Computed values

Zr(C2H4)Cl3 adsorbed on Al-terminated D023-ZrAl3(110) by RPBE//rev-vdW-DF2 (remark: the same calculation in rev-vdW-DF2 missed its lab check) -> E_form using solid Zr and CH4, HCl and H2 gases as references -3.21 eV
single H trapped at an O vacancy in amorphous In–Ti–O with an In:Ti cation ratio of 5:1, mean over sites, Fermi level at the conduction band minimum, against ½O2 and ½H2 by HSE06 (remark: a learned potential made the glass; not checked against measurements; single trapped electrons weren't searched, and may be lower in hybrids) -> formation energy at charge +1 3.04 eV
Mo(N(CH3)2)3 adsorbed on Mo(321) precovered with 7.2 C per nm², 1.67 nm² cell by RPBE//rev-vdW-DF2 (remark: the same calculation in rev-vdW-DF2 missed its lab check on clean surfaces; the surface itself rearranges) -> E_form using solid Mo and CH4, NH3 and H2 gases as references 5.89 eV, change in adsorption energy relative to the clean surface (positive = weaker binding) -0.63 eV
Pt(111) with adsorbed CH3C(C)(CH2)NH2 by r2SCAN+rVV10//rev-vdW-DF2 (remark: the same calculation in rev-vdW-DF2 missed its lab check) -> E_form (ref. CH4(g), NH3(g), H2(g)) 3.32 eV
COOH adsorbed on Ru(0001) precovered with 2.9 PF3 per nm², 1.02 nm² cell by RPBE//rev-vdW-DF2 (remark: the same calculation in rev-vdW-DF2 missed its lab check on clean surfaces) -> E_form (ref. H2O(g), CH4(g), H2(g)) 1.98 eV, change in adsorption energy relative to the clean surface (positive = weaker binding) 0.11 eV
interstitial O near the a-Al2O3/a-InGaZn4O7 interface, 0.3 Å into the amorphous Al2O3 from interface 2, bonded to 3 Al at charge 0, bonded to 3 Al at charge -2, Fermi level at the VBM of amorphous InGaZn4O7, against O2 molecules by r2SCAN (remark: one site in one model; the defect moves or rebonds away from this site; not checked against measurements) -> formation energy of the defect with charge q = 0 0.52 eV
H interstitial near SiO2/Si(001) with 1.5% biaxial tension, 1.2 Å into the amorphous SiO2 from interface 1, bonded to 1 Si at charge +1, bonded to 1 H at charge -1, Fermi level at the VBM of Si, against H2 molecules by r2SCAN (remark: one site in one model; its rebonding leaves an atom further out short of a bond; the H stays a proton, with its electrons on the stack's own atoms; not checked against measurements) -> formation energy of the defect with charge q = 0 1.15 eV
Ru(C2H5)F4 adsorbed on the Al/Ru-terminated RuAl(110) surface by optB88-vdW//rev-vdW-DF2 (remark: the same calculation in rev-vdW-DF2 missed its lab check; some starts fell apart, so it may be short-lived) -> E_form using solid Ru and CH4, HF and H2 gases as references -0.59 eV
H/WSi2(112) (tetragonal, Si termination, F precoverage 12.1 nm⁻²), 1.24 nm² cell by RPBE//rev-vdW-DF2 (remark: the same calculation in rev-vdW-DF2 missed its lab check on clean surfaces; the surface itself rearranges; the layer has a lower arrangement that the search missed; the search may have missed a lower arrangement of the layer; may include a further rebuilding of the surface) -> energy of formation from H2(g) -0.27 eV, change in adsorption energy relative to the clean surface (positive = weaker binding) 0.26 eV
atomic Si adsorbed on Si-terminated Mo3Si(110) precovered with 11.8 O per nm², 1.35 nm² cell by RPBE//rev-vdW-DF2 (remark: the same calculation in rev-vdW-DF2 missed its lab check on clean surfaces; the surface itself rearranges; the layer rearranges into a higher form than its reference, and a lower one may exist; the layer has a lower arrangement that the search missed) -> ΔE_form (ref. SiH4(g) and H2(g)) 0.47 eV, change in adsorption energy relative to the clean surface (positive = weaker binding) 0.76 eV
missing O atom near the interface of SiO2 with 4H-SiC(1-100), 2.0 Å into the amorphous SiO2 from interface 1, at a site bonded to 2 Si, Fermi level at the VBM of 4H-SiC, against O2 molecules by HSE06 (remark: one site in one model; a nearby site is lower; a lower state of another sort isn't counted; not checked against measurements) -> formation energy of the defect with charge q = 0 5.18 eV, formation energy of the defect with charge q = -2 13.02 eV
interstitial O near the a-ZrO2/a-Al2O3 interface, 5.5 Å into the amorphous Al2O3 from interface 1, bonded to 2 Al + 1 O at charge 0, bonded to 4 Al at charge -2, Fermi level at the VBM of amorphous ZrO2, against O2 molecules by HISS (remark: one site in one model; includes a wider rearrangement of the stack; not converged with the cell's size; not checked against measurements) -> formation energy of the defect with charge q = 0 1.33 eV
CHOH adsorbed on the Rh(211) surface with 1.7 preadsorbed EtCp ligands per nm², 1.78 nm² cell by optB88-vdW//rev-vdW-DF2 (remark: the same calculation in rev-vdW-DF2 missed its lab check on clean surfaces) -> E_form (ref. CH4(g), H2O(g), H2(g)) 0.67 eV
F_i defect in amorphous In-Ga-Zn oxide, cation ratio In:Ga:Zn = 1:1:2, at a site where it rests at charge -1 as a fluoride ion, with F bonded to In at 2.19 Å, In at 2.20 Å, Zn at 2.27 Å, Fermi level at the conduction band minimum, against ½F2 by r2SCAN (remark: a learned potential made the glass; not checked against measurements; one site in one model) -> formation energy at charge -1 -3.47 eV
Si vacancy defect near the (001) Si/Si4O5N2 interface, 7.7 Å into the Si from interface 1, at a site bonded to 4 Si, Fermi level at the VBM of Si, against Si by HISS (remark: one site in one model; a nearby site is lower; a lower state of another sort isn't counted; not checked against measurements) -> formation energy of the defect with charge q = +1 4.08 eV
oxygen vacancy near the a-ZrO2/a-SiO2 interface, 4.7 Å into the amorphous ZrO2 from interface 2, at a site bonded to 2 Zr, Fermi level at the VBM of amorphous ZrO2, against O2 molecules by HSE06 (remark: one site in one model; includes a wider rearrangement of the stack; not converged with the cell's size; an unsure charge correction; a lower structure may be missing; not checked against measurements) -> formation energy of the defect with charge q = +2 -2.46 eV
TaH2Cp2 adsorbed on N-terminated ε-TaN(10-11) by optB88-vdW//rev-vdW-DF2 (remark: the same calculation in rev-vdW-DF2 missed its lab check; an adsorbate's ring lies on the surface, and has nearly left its metal) -> formation energy relative to Ta(s), CH4(g) and H2(g) 7.00 eV
S on O's site near the interface of amorphous Al2O3 on monolayer MoS2, 3.6 Å into the amorphous Al2O3 from interface 1, at a site bonded to 3 Al, Fermi level at the VBM of monolayer MoS2, against orthorhombic S8 and O2 molecules by HISS (remark: one site in one model; not converged with the cell's size; not checked against measurements) -> formation energy of the defect with charge q = +1 3.72 eV
SiH2I on CoSi2(111), Si termination, precovered with 3.4 (EtCp) per nm², 1.49 nm² cell by RPBE//rev-vdW-DF2 (remark: the same calculation in rev-vdW-DF2 missed its lab check on clean surfaces; the layer rearranges into a higher form than its reference, and a lower one may exist; the layer has a lower arrangement that the search missed) -> E_form (ref. SiH4(g), HI(g), H2(g)) -0.64 eV
CH3CHI adsorbed on the MeCp-precovered Ir(111) surface (1.9 MeCp/nm²), 1.61 nm² cell by rev-vdW-DF2 (remark: this method missed its lab check on clean surfaces) -> E_form (ref. CH4(g), HI(g), H2(g)) 0.55 eV
SiHCl2 adsorbed on the PF3-precovered Si-terminated NiSi2(111) surface (1.7 PF3/nm²), 1.15 nm² cell by rev-vdW-DF2 (remark: this method missed its lab check on clean surfaces; an adsorbed state may be short-lived) -> E_form (ref. HCl(g), SiH4(g), H2(g)) -2.56 eV, change in adsorption energy relative to the clean surface (positive = weaker binding) -0.14 eV
an As vacancy near the interface of pseudomorphic In0.5Al0.5As on In0.5Ga0.5As(001), 8.1 Å into the In0.5Al0.5As from interface 2, at a site bonded to 2 Al + 2 In, Fermi level at the VBM of In0.5Ga0.5As, against grey As by HSE06 (remark: one site in one model; includes a wider rearrangement of the stack; not checked against measurements) -> formation energy of the defect with charge q = -2 5.40 eV
W(CO)3 adsorbed on W(110) by r2SCAN+rVV10//rev-vdW-DF2 (remark: the same calculation in rev-vdW-DF2 missed its lab check) -> E_form using solid W and CH4, H2O and H2 gases as references 2.93 eV
O interstitial (O_i) near the interface, o-HfO2(100) on a-SiO2, 4.8 Å into the amorphous SiO2 from interface 1, bonded to 2 Si at charge 0, bonded to 2 Si at charge -2, Fermi level at the VBM of orthorhombic HfO2, against O2 molecules by r2SCAN (remark: one site in one model; the defect moves or rebonds away from this site; not checked against measurements) -> formation energy of the defect with charge q = 0 1.80 eV
interstitial H defect in the near-interface region of an amorphous SiO2/monolayer MoS2 stack, 0.4 Å into the monolayer MoS2 from interface 2, bonded to 1 O at charge +1, bonded to 1 S at charge -1, Fermi level at the VBM of monolayer MoS2, against H2 molecules by HISS (remark: one site in one model; its depth differs with its charge; not checked against measurements) -> formation energy of the defect with charge q = +1 -0.14 eV
Si(CH3)2 adsorbed on Al/Cu-terminated θ-CuAl2(101) by RPBE//rev-vdW-DF2 (remark: the same calculation in rev-vdW-DF2 missed its lab check) -> E_form (ref. CH4(g), SiH4(g), H2(g)) 0.98 eV
interstitial O atom near the interface of Al2O3 with Al0.25Ga0.75N(0001), 0.5 Å into the Al0.25Ga0.75N from interface 1, the Ga face, (0001), of Al0.25Ga0.75N against Al2O3, bonded to 1 Al + 3 Ga at charge +2, bonded to 1 Al + 2 Ga at charge -2, Fermi level at the VBM of Al0.25Ga0.75N, against O2 molecules by HISS (remark: one site in one model; not checked against measurements) -> formation energy of the defect with charge q = 0 0.46 eV
SiH3SiH2 adsorbed on Ni/Si-terminated NiSi(111) precovered with 1.3 iPr-amd per nm², 1.54 nm² cell, iPr-amd: N,N'-diisopropylacetamidinate by RPBE//rev-vdW-DF2 (remark: the same calculation in rev-vdW-DF2 missed its lab check on clean surfaces) -> ΔE_form (ref. SiH4(g) and H2(g)) 0.24 eV
H interstitial close to the Ge(001)/HfO2 interface, 1.2 Å into the Ge from interface 2, the lower (001) face of Ge against HfO2, bonded to 1 O at charge +1, bonded to 1 O at charge -1, Fermi level at the VBM of Ge, against H2 molecules by r2SCAN (remark: one site in one model; includes a wider rearrangement of the stack; the H stays a proton, with its electrons on the stack's own atoms; its depth differs with its charge; not checked against measurements) -> formation energy of the defect with charge q = -1 0.81 eV
Ru(CO) adsorbed on Ru/Si-terminated CsCl-type RuSi(110) precovered with 8.2 SiCl per nm², 0.97 nm² cell by RPBE//rev-vdW-DF2 (remark: the same calculation in rev-vdW-DF2 missed its lab check on clean surfaces; the layer rearranges into a higher form than its reference, and a lower one may exist; the layer has a lower arrangement that the search missed; the search may have missed a lower arrangement of the layer; the layer is metastable) -> E_form using solid Ru and CH4, H2O and H2 gases as references -0.36 eV, change in adsorption energy relative to the clean surface (positive = weaker binding) -3.02 eV
V_O defect in amorphous In-Ga-Zn oxide, In/Ga/Zn = 4/1/1, mean over 5 sites with 4 In around the O site, Fermi level at the conduction band minimum, against ½O2 by HSE06 (remark: a learned potential made the glass; not checked against measurements) -> formation energy at charge +2 2.56 eV
tungsten vacancy near the interface of amorphous Al2O3 on monolayer WSe2, 3.2 Å into the monolayer WSe2 from interface 2, at a site bonded to 6 Se, Fermi level at the VBM of monolayer WSe2, against bcc W by HSE06+D3(BJ) (remark: one site in one model; includes a wider rearrangement of the stack; the carrier is trapped on other atoms nearby; not converged with the cell's size; a hybrid's energy for a metal is a doubtful reference; not checked against measurements) -> formation energy of the defect with charge q = -4 10.53 eV